DFT results

Within r2SCAN+rVV10, non-crystalline C57H5O10Si28 (2.458 g/cc) (remark: a learned potential made the glass) is found to have a harmonic c_V at 100 K of 0.201 J/g·K, a harmonic c_V at 150 K of 0.365 J/g·K, a harmonic c_V at 200 K of 0.518 J/g·K, a harmonic c_V at 250 K of 0.653 J/g·K, a harmonic c_V at 300 K of 0.770 J/g·K and a harmonic c_V at 400 K of 0.956 J/g·K.